{"formula": "HfTi2Zn3", "sg": "P4/mmm", "xc": "HSEsol", "remark": "without LO-TO splitting", "maximum zone-center phonon frequency (no LO-TO splitting) [cm-1]": 256}
{"formula": "GaMgNiO₄", "sg": "Imma", "xc": "MACE-MPA-0 (machine-learned potential)", "remark": "without LO-TO splitting", "maximum zone-center phonon frequency (no LO-TO splitting) [cm-1]": 635}
{"formula": "AlPd₆Ta", "sg": "P4/mmm", "xc": "EAM (force field)", "remark": "without LO-TO splitting", "maximum zone-center phonon frequency (no LO-TO splitting) [cm-1]": 264}
{"formula": "Al₂CuInO₄", "sg": "P6̄m2", "case": "-0.75% uniaxial strain parallel to [112̄0]", "xc": "DFT-r2SCAN", "remark": "without LO-TO splitting", "maximum zone-center phonon frequency (no LO-TO splitting) [cm-1]": 815}
{"formula": "MgO₁₂Sr₃Zr₄", "sg": "P4̄2m", "xc": "SevenNet-l3i5 (machine-learned potential)", "remark": "without LO-TO splitting", "maximum zone-center phonon frequency (no LO-TO splitting) [cm-1]": 800}
{"formula": "AsPd₅Pt", "sg": "P4/mmm", "xc": "MACE-MPA-0 (machine-learned potential)", "remark": "without LO-TO splitting", "maximum zone-center phonon frequency (no LO-TO splitting) [cm-1]": 219}
{"formula": "C₂H₈AtN", "sg": "C2/m", "xc": "rVV10", "remark": "without LO-TO splitting", "maximum zone-center phonon frequency (no LO-TO splitting) [cm-1]": 3056}
{"formula": "Cd₃Se₂Sn₂Te₃", "sg": "C2/m", "xc": "PET-OMat-S (machine-learned potential)", "remark": "without LO-TO splitting", "maximum zone-center phonon frequency (no LO-TO splitting) [cm-1]": 157}
{"formula": "CCo₂MgRu", "sg": "P4/mmm", "xc": "DFT (LDA)", "remark": "doubtful; without LO-TO splitting", "maximum zone-center phonon frequency (no LO-TO splitting) [cm-1]": 638}
{"formula": "C₂HfTi₂", "sg": "P3m1", "xc": "PET-OMat-S (machine-learned potential)", "remark": "without LO-TO splitting", "maximum zone-center phonon frequency (no LO-TO splitting) [cm-1]": 626}
{"formula": "hcp Cu", "case": "+4.5% isotropic strain within the (0001) plane", "xc": "GFN1-xTB (tight binding)", "remark": "without LO-TO splitting", "maximum zone-center phonon frequency (no LO-TO splitting) [cm-1]": 156}
{"formula": "CuFe₃", "sg": "Pm3̄m", "xc": "PET-OMat-S (machine-learned potential)", "remark": "without LO-TO splitting", "maximum zone-center phonon frequency (no LO-TO splitting) [cm-1]": 287}
{"formula": "N₄UW", "sg": "P4/mmm", "xc": "DFT-r2SCAN", "remark": "without LO-TO splitting", "maximum zone-center phonon frequency (no LO-TO splitting) [cm-1]": 752}
{"formula": "ZrAl5C4", "sg": "P3m1", "xc": "DFT-HSE06", "remark": "without LO-TO splitting", "maximum zone-center phonon frequency (no LO-TO splitting) [cm-1]": 665}
{"formula": "C₄H₆N₆Se₃", "sg": "C2/c", "xc": "rVV10", "remark": "without LO-TO splitting", "maximum zone-center phonon frequency (no LO-TO splitting) [cm-1]": 3436}
{"formula": "HgMgP₄Pb₂", "sg": "I4̄", "xc": "PBEsol+D3", "remark": "without LO-TO splitting", "maximum zone-center phonon frequency (no LO-TO splitting) [cm-1]": 386}
{"formula": "PdRuF6", "sg": "P312", "xc": "MACE-MPA-0 (machine-learned potential)", "remark": "without LO-TO splitting", "maximum zone-center phonon frequency (no LO-TO splitting) [cm-1]": 482}
{"formula": "Co₂Fe₈PdPt", "sg": "C2/m", "xc": "MACE-MPA-0 (machine-learned potential)", "remark": "without LO-TO splitting", "maximum zone-center phonon frequency (no LO-TO splitting) [cm-1]": 259}
{"formula": "AlB2-type B₂Ta", "case": "+2.4% uniaxial strain parallel to [112̄0]", "xc": "DFT-r2SCAN", "remark": "without LO-TO splitting", "maximum zone-center phonon frequency (no LO-TO splitting) [cm-1]": 792}
{"formula": "BiLu₃O₆", "sg": "R3̄", "xc": "SevenNet-0 (machine-learned potential)", "remark": "without LO-TO splitting", "maximum zone-center phonon frequency (no LO-TO splitting) [cm-1]": 581}
{"formula": "Al₃Co₄Ni", "sg": "Immm", "xc": "EAM (force field)", "remark": "without LO-TO splitting", "maximum zone-center phonon frequency (no LO-TO splitting) [cm-1]": 357}
{"formula": "Cu₃Pd₂", "sg": "I4/mmm", "xc": "PET-MAD-S 1.6 (machine-learned potential)", "remark": "without LO-TO splitting", "maximum zone-center phonon frequency (no LO-TO splitting) [cm-1]": 218}
{"formula": "Na3Ba3Sb2Bi", "sg": "P-62m", "xc": "DFT-r2SCAN", "remark": "without LO-TO splitting", "maximum zone-center phonon frequency (no LO-TO splitting) [cm-1]": 172}
{"formula": "F₄In₂Pb", "sg": "I4/mmm", "xc": "DFT (LDA)", "remark": "without LO-TO splitting", "maximum zone-center phonon frequency (no LO-TO splitting) [cm-1]": 344}
{"formula": "Cu2SiSe4", "sg": "I-42m", "xc": "SevenNet-0 (machine-learned potential)", "remark": "without LO-TO splitting", "maximum zone-center phonon frequency (no LO-TO splitting) [cm-1]": 360}
{"formula": "Li2CdSiS2Te2", "sg": "C2", "xc": "SG4", "remark": "without LO-TO splitting", "maximum zone-center phonon frequency (no LO-TO splitting) [cm-1]": 514}
{"formula": "C4F12O5Sb2", "sg": "C2/c", "case": "at 4 GPa", "xc": "rVV10", "remark": "without LO-TO splitting", "maximum zone-center phonon frequency (no LO-TO splitting) [cm-1]": 1579}
{"formula": "Au4Cu3", "sg": "I4/mmm", "xc": "DFT-PBEsol", "remark": "without LO-TO splitting", "maximum zone-center phonon frequency (no LO-TO splitting) [cm-1]": 217}
{"formula": "HgPb₄Se₅", "sg": "I4/mmm", "xc": "GFN1-xTB (tight binding)", "remark": "without LO-TO splitting", "maximum zone-center phonon frequency (no LO-TO splitting) [cm-1]": 182}
{"formula": "C₄Te₆", "sg": "P2₁/c", "xc": "r²SCAN+D3(BJ)", "remark": "without LO-TO splitting", "maximum zone-center phonon frequency (no LO-TO splitting) [cm-1]": 1404}
{"formula": "LiO₃Ru", "sg": "R3̄", "xc": "SevenNet-l3i5 (machine-learned potential)", "remark": "without LO-TO splitting", "maximum zone-center phonon frequency (no LO-TO splitting) [cm-1]": 528}
{"formula": "As₂CaCePd₂", "sg": "P3̄m1", "xc": "PET-OMat-S (machine-learned potential)", "remark": "without LO-TO splitting", "maximum zone-center phonon frequency (no LO-TO splitting) [cm-1]": 208}